Computed values

We ran r2SCAN meta-GGA on a Zn atom (neighbours O at 2.05, 2.11, 2.18, 2.23 and 2.26 Å; H at 1.80 Å; nearest metal Zn at 2.86 Å; 1.77 Å from the defect) at an O vacancy holding one H (charge +1; as H on metal; the missing O was bonded to 2 In and 2 Zn; nearest metals Zn at 1.8 Å, In at 2.1 Å, In at 2.5 Å, Zn at 2.6 Å and In at 3.1 Å) in amorphous phase of In-Ga-Zn-O with 3:1:2 cation stoichiometry (remark: such values missed their lab check; a learned potential made the glass; the sign means little, as η is near 1) and found that its C_Q (e²qQ/h) of ⁶⁷Zn is 9.7 MHz and its EFG asymmetry parameter η is 0.95.
When a Ge vacancy (VGe) in zinc-blende Si₀.₅Ge₀.₅ (an ordered alloy, charge -2, spin 1, about D2d symmetry, nucleus: Ge with 4 Si at 2.40 to 2.43 Å, 2.43 Å from the atom with the most spin, mean of 8 alike) is calculated with HSE06 hybrid DFT (remark: a lower, rearranged state exists; the state is in doubt; the isotropic part lacks core polarization), the smallest-magnitude principal value of the ⁷³Ge hyperfine tensor is -0.95 MHz, the ⁷³Ge hyperfine principal value A2 (ordered by magnitude) is -1.10 MHz and the largest-magnitude principal value of the ⁷³Ge hyperfine tensor is -2.60 MHz.
We ran DFT (PBEsol) on the band of the antisymmetric Si-O stretch of O bonded to two Si (one mode per cell) at the reacting site after the step O-H* + SiH2I2 → O-SiH2I* + HI on hydroxylated (101) face of α-cristobalite SiO₂ with 4.9 OH nm⁻² present as single silanols (1.6 nm² per periodic cell) (remark: not checked against measurements; the product may have lower forms) and found that its IR intensity per cell with the field normal to the surface is 300 km/mol.
When the reaction In-O + H2O → In-OH + H-O of one molecule with one In-O bond in In₂O₃ in the amorphous state (at one 2.15 Å bond picked as typical, with the attacked In bonded to 5 O, and the leaving O to 4 In at angles of 96°, 102° and 110° to the bond, in the product) is calculated with r2SCAN+rVV10 (remark: a learned potential made the glass; other bonds change too; the molecule falls apart with no barrier; the attacked bond doesn't fully break), the Bader atomic charge Q of the attacked indium centre is 1.95 e, the q_Bader(leaving O) is -1.29 e, the Bader charge of the oxygen from the molecule is -1.30 e and the Bader charge on the transferred H atom is 0.62 e.
We ran ωB97M-V//ωB97X-D3(BJ) on the gas-phase dissociation NEtMe⁺ (rearranged) → MeN=CH2 + CH3⁺ (parent molecule: ethylmethylaminyl radical) (remark: not checked against measurements) and found that its 0 K dissociation energy is 5.58 eV.
We ran transition-state theory on r2SCAN+rVV10 on the reaction N-H* + MoO2Cl2 → N-MoO2Cl* + HCl at a full inhibitor layer of hexafluoroacetylacetone (enol) (bound by Hhfac + NH2* → C5HO2F6* + NH3; 1.7 per nm²), less one molecule per cell, on amorphous Si₃N₄ with 4.3 NH₂ and 4.3 NH per 100 Å² of surface (A = 1.16 nm², P = 10 Pa) (remark: not checked against measurements; from a constrained structure, not a true saddle; its edge-sharing tetrahedra may be unusually reactive; one patch of a glass that a learned potential made; the slab has a lower form; with estimated vibrations) and found that its Arrhenius activation energy referenced to the adsorbed state at 400 °C is 1.13 eV, its log10 of the pre-exponential factor for the reaction from the adsorbed state in s⁻¹ at 400 °C is 13.2, its log10[k(400 °C)/s⁻¹] for the adsorbed precursor state reacting is 4.7 and its log10 of the reaction probability at 400 °C is -4.6.
When SiHI* → SiH* + I* on the Si-terminated (101̄1) surface of hexagonal MoSi₂ is calculated with rev-vdW-DF2, the Si-I separation at the saddle point for the dissociating bond is 3.19 angstrom, the abs(ν_imag) at the TS, rigid slab is 90 1/cm, the net Bader charge of the adsorbate at the transition state is -0.21 e and the ΔZPE‡ (forward) is -0.02 eV.
We ran r2SCAN ΔSCF on r2SCAN+rVV10 geometries on a C atom (in C2H6Al; bonded to 3 H and Al; C-Al 1.99 Å) of the adsorbed product of the step O-SiMe3* + Al2Me6 → O-Al2Me5* + SiMe4 (earlier: SiMe3(NMe2) binds at O-H and loses NMe2 as HNMe2) on hydroxylated α-Al2O3(0001), with 15.3 bridging OH per nm² (coverage 0.73 per nm²) (remark: its lab check passed, but had no case like this; the product may have lower forms) and found that its C 1s core-electron binding energy (CEBE) from the adsorbate-free substrate's vacuum level on a scale anchored to one measured line is 287.70 eV.
When the surface reaction CH₂C(O)CHC(CH)O(ads) + O(ads) → CH₂C(O)CHC(C)O(ads) + OH(ads) on Mo(111) is calculated with harmonic transition-state theory on RPBE//rev-vdW-DF2, the log10(kf/s⁻¹) at 200 °C, per site at unit coverages is 2.4, the log10(kf/s⁻¹) at 300 °C, per site at unit coverages is 4.3, the log10(kf/s⁻¹) at 400 °C, per site at unit coverages is 5.6 and the log10 of the reverse reaction rate per site in s⁻¹ at unit coverages and 300 °C is 2.7.
When a free-standing (101) film of 8 cation layers cut from polar orthorhombic (Pca21) HfO2 (polar axis c, with 3 × (O added as a peroxide) on each face per 36 Å² cell) is calculated with r2SCAN+rVV10 (remark: not checked against measurements; it may have no barrier to the lower form; only metastable), the mean nearest-neighbor cation–anion distance in cation layer 1 from the polarization's positive face is 2.103 angstrom, the mean nearest-neighbor cation–anion distance in cation layer 2 from the polarization's positive face is 2.119 angstrom, the mean nearest-neighbor cation–anion distance in cation layer 3 from the polarization's positive face is 2.119 angstrom, the mean nearest-neighbor cation–anion distance in cation layer 4 from the polarization's positive face is 2.121 angstrom, the mean nearest-neighbor cation–anion distance in cation layer 5 from the polarization's positive face is 2.114 angstrom and the mean nearest-neighbor cation–anion distance in cation layer 6 from the polarization's positive face is 2.131 angstrom.
We ran r2SCAN+rVV10 with HSE06 band edges on a C atom occupying a S lattice site (CS) in 3R-MoS₂ (R3m, rhombohedral) (substitutional 3a site bonded to 3 Mo, mean bond length at the site 2.40 Å, atoms exchanged with the pure elemental phases) (remark: not checked against measurements) and found that its formation energy with the Fermi level at midgap is 3.84 eV and its favoured charge state with the Fermi energy at the middle of the band gap is -1 e.
When CoCl₂* + BH₂* → CoCl* + BH₂Cl* on Co(0001) is calculated with harmonic transition-state theory on r2SCAN+rVV10//rev-vdW-DF2 (remark: the same calculation in rev-vdW-DF2 missed its lab check on barriers; the saddle is only one stage's, and another may be higher; DFT didn't follow the whole path), the log10(kf/s⁻¹) at 200 °C, per site at unit coverages is 8.3, the log10(kf/s⁻¹) at 300 °C, per site at unit coverages is 9.0, the log10(kf/s⁻¹) at 400 °C, per site at unit coverages is 9.4 and the log10 of the reverse reaction rate per site in s⁻¹ at unit coverages and 300 °C is 10.3.